Calculated properties

| crystal | case | theory | calculated E_g^dir [eV] | experimental value |
|---|---|---|---|---|
| defect chalcopyrite Ga2HgS4 | +2% [001] uniaxial strain, lateral dimensions fixed | HSE06@PBE | 2.640 | unstrained Ga2HgS4 (thiogallate, I-4): smallest direct gap = 2.84 eV (300 K, optical) |